{"compound": "HAsTe3", "space_group": "R-3", "method": "vdW-DF", "cell volume per atom [A^3/atom]": 26.7}
{"compound": "Ta3HfCN3", "space_group": "Amm2, no. 38", "method": "DFT-PBEsol", "cell volume per atom [A^3/atom]": 10.9}
{"compound": "Ge2Sn5C5", "space_group": "P3m1", "system": "at 1 GPa", "method": "DFT-PBEsol", "cell volume per atom [A^3/atom]": 16.7}
{"compound": "ZrSiGe2", "space_group": "Amm2, no. 38", "method": "DFT-PBE", "cell volume per atom [A^3/atom]": 21.0}
{"compound": "ordered Nb0.5Ta0.5Si", "space_group": "Cmmm, no. 65", "method": "DFT-PBE", "cell volume per atom [A^3/atom]": 15.8}
{"compound": "TiMgGeO5", "space_group": "Amm2, no. 38", "system": "(010)-plane biaxial strain: +1.2%", "method": "rigid-ion Morse (force field)", "cell volume per atom [A^3/atom]": 11.4}
{"compound": "Ge3Si3N8", "space_group": "R3", "system": "+1.5% biaxial strain in the (0001) plane", "method": "DFT (LDA)", "cell volume per atom [A^3/atom]": 10.4}
{"compound": "MgCdSn2O6", "space_group": "R3", "system": "-1% biaxial strain in the (0001) plane", "method": "DFT-PBE", "cell volume per atom [A^3/atom]": 12.4}